Task: estimate the LDA result for v_Se (q = 0) in a sheet of VSe2H (periodic cell with 48 atoms).
Answer: ionisation energy 5.73 eV